K3SbTe3Se (space group R3m) / r²SCAN+rVV10 / magnetic moment per atom: 0.00 Bohr magnetons per atom
Ga2IrO6 (space group C2) / HSE06 hybrid DFT / magnetic moment per atom: 0.00 Bohr magnetons per atom
Mo2O(PO4) (space group I4_1/amd) / r²SCAN+U / magnetic moment per atom: 0.00 Bohr magnetons per atom
TiWO5 (space group P-1) / r2SCAN meta-GGA / magnetic moment per atom: 0.00 Bohr magnetons per atom
Tl2YAuS3 (space group C2/c) / r²SCAN+rVV10 / magnetic moment per atom: 0.00 Bohr magnetons per atom
AgBi3 (space group P-1) / r²SCAN+rVV10 / magnetic moment per atom: 0.00 Bohr magnetons per atom
Be2SnF8 (space group Pbam) / r2SCAN meta-GGA / magnetic moment per atom: 0.00 Bohr magnetons per atom
germanium ditelluride (space group Pa-3) / vdW-DF3-opt2 / magnetic moment per atom: 0.00 Bohr magnetons per atom